First-principles data

r2SCAN+rVV10 gives a-Ge$_{25}$Te$_{12}$Se$_{63}$ (remark: a learned potential made the glass; this method failed its lab check; its conductivities tend to be low) a harmonic Allen-Feldman heat conductivity at 300 K of 0.135 W m-1 K-1 and a thermal diffusivity D at T = 300 K of 0.109 mm²/s.